Calculated properties

MgZnMo2O8 (P2), tantalum substitutional on molybdenum (Ta_Mo) (site 1 of 2), substituted fraction x = 1/4 by HSE03 -> calculated largest energy gap near the Fermi level 3.239 eV, calculated E_LUMO − E_HOMO 0.000 eV, net spin magnetization integrated over the cell 1 μB, maximum local spin moment 0.211 μB
MgHgZn4Te6 (P3m1) by HSE06 -> calculated largest energy gap near the Fermi level 1.417 eV, calculated E_LUMO − E_HOMO 1.417 eV
Mg2RuH6 (Fm-3m) by r2SCAN -> calculated largest energy gap near the Fermi level 3.477 eV, calculated E_LUMO − E_HOMO 3.477 eV
Na2MgZrSe4 (P2/m) by HSE06 -> calculated largest energy gap near the Fermi level 1.508 eV, calculated E_LUMO − E_HOMO 1.508 eV
Ca2SnO4 (Imma), Pb substituting for Sn, 1 in 4 by GW (G₀W₀@r2SCAN) -> calculated largest energy gap near the Fermi level 3.393 eV, calculated E_LUMO − E_HOMO 3.393 eV [measured: undoped Ca2SnO4 (Pbam): band gap = 5.05 eV]
Sc3InGaN5 (R3m), cadmium substitutional on indium (Cd_In), substituted fraction x = 1/4 by HSE06 -> calculated largest energy gap near the Fermi level 1.608 eV, calculated E_LUMO − E_HOMO 0.000 eV
Bi3SbSe3 (P21/m) by vdW-DF2 -> calculated largest energy gap near the Fermi level 0.499 eV, calculated E_LUMO − E_HOMO 0.499 eV
manganese hexafluorotitanate (Fm-3m), neutral helium interstitial defect (He_i), simulation box of 32 atoms by HSE06 -> calculated largest energy gap near the Fermi level 3.628 eV, calculated E_LUMO − E_HOMO 3.628 eV, net spin magnetization integrated over the cell 20 μB, maximum local spin moment 4.648 μB